Calculated properties

At the r2SCAN meta-GGA level, Sc2Zr5O13 in R3 shows a volumetric mass density of 5.45 g/cm³, a decomposition energy ΔEd (compound minus competing phases) of 38 meV/atom and a cohesive energy Ec of 7.40 eV/atom. Experimentally, Sc2Zr5O13 (R-3) has a density of 5420 kg/m³.
At the PBE0 level, CaZr(BO3)2 in R-3 shows a heat of formation of -3.06 eV/atom.
According to r2SCAN+U, PbBiNi2O6 in R3 has a max. atomic moment of 1.68 μB, a magnetisation μ0M of 0.08 T, a magnitude of the spin polarization at the Fermi level of 70 % and an energy of the lowest non-ferromagnetic order relative to the ferromagnetic state of -53 meV per magnetic atom.
According to r2SCAN+U, scaled to measurement, CaSnO3 in R-3 has a Mn²⁺ luminescence energy from r2SCAN+U of 2.23 eV.
According to r2SCAN meta-GGA, Bi4O7 in C222_1 (non-spin-polarized) has a volumetric mass density of 9.21 g/cm³ and a cohesive energy Ec of 3.80 eV/atom.
At the HSEsol level, thortveitite-type Sc2Ge2O7 in C2/m shows a volume per atom of 12.2 Å3/atom.
According to G0W0 from r2SCAN, SiO2 in Cm has a calculated Eg,dir − Eg (G0W0, no excitonic effects) of 0.00 eV.
At the DD-r2SCANH with spin-orbit coupling level, ordered Ga0.5Al0.5Sb in P-4m2 shows a calculated bandgap energy of 0.85 eV.
According to r2SCAN meta-GGA, the (112) surface plane of Ga16Al16As31N in Fmm2 has an E_surf of 0.77 J m⁻².
At the r2SCAN+rVV10 level, β-HfNBr shows an elastic shear modulus of 27 GPa and a modulus of elasticity of 70 GPa.
At the HSEsol level, ordered AgCd0.25Zn1.75InTe4 in I-4 shows a volumetric mass density of 5.93 g/cm³.
At the r2SCAN+rVV10 level, HfZr2N in P6_3/mmc shows a volume per atom of 17.7 Å3/atom.
According to r2SCAN, from the Fermi surface, Ni5Ge3 in C2/c has an average unscreened plasma frequency of 3.47 eV.
At the r2SCAN meta-GGA level, MgGeSb2 in I-42d (elements: metals) shows an energy cost of the most favourable interchange of two atoms of different species of 0.76 eV.
According to r2SCAN meta-GGA, Ti32ON40 in I4/m (non-spin-polarized) has a volume per atom of 10.1 Å3/atom.
At the r2SCAN meta-GGA level, the (110) surface of Mg5Pt10Si16 in F-43m shows an E_surf of 1.17 J m⁻².